First-principles data

amorphous oxide of Ga and Zn in the atomic ratio 1:1, O atom (bonded to 2 Ga and 1 Zn; 3.85 Å from the defect) at interstitial H (charge +1; as a hydroxyl; nearest metals Ga at 2.4 Å, Ga at 2.5 Å, Ga at 2.6 Å, Zn at 2.9 Å and Zn at 3.1 Å) / DFT-r2SCAN (remark: not checked against measurements; a learned potential made the glass; includes a lasting rearrangement of the glass; without the cell's charged background, about 0.2 eV higher per unit of positive charge; with the core hole its sign may differ) / O 1s binding energy shift in the initial-state approximation, relative to the O mean in the pristine film: 0.04 eV / initial-state chemical shift of the O 1s XPS binding energy from the same atom's defect-free value: -0.07 eV
gas-phase dissociative electron attachment e⁻ + YCl2(NHtBu) → YCl2⁻ + NHtBu / ωB97M-V//ωB97X-D3(BJ) (remark: not checked against measurements) / thermodynamic threshold (T = 0 K): 2.56 eV
adsorbate-free amorphous Al2O3, ligand transfer O* + MoF6 → O-MoF5* + F*, which hands F to a top Al atom (originally bonded to 3 O), cell area 1.11 nm² / transition-state theory on HSE06-D3(BJ)//r2SCAN+rVV10 (remark: not checked against measurements; a higher saddle may lie on the way; a ligand has nearly transferred in the adsorbed state; one patch of a glass that a learned potential made) / log10(k/s⁻¹) from the adsorbed state at 150 °C: 11.8 / log10(k/s⁻¹) from the adsorbed state at 250 °C: 12.1
reaction Si2H6* → 2 SiH3* on Si-terminated IrSi(011) (axes b < a < c) precovered with 2.5 CH2CHCH2 per nm², A = 1.57 nm² / harmonic transition-state theory on r2SCAN+rVV10//rev-vdW-DF2 (remark: the same calculation in rev-vdW-DF2 missed its lab check on clean surfaces' barriers; it may split as it lands; the path may rise further; only an estimate, as no saddle converged) / log10 k_fwd (s⁻¹) at 200 °C: 9.4 / log10 k_fwd (s⁻¹) at 300 °C: 9.6 / log10 k_fwd (s⁻¹) at 400 °C: 9.8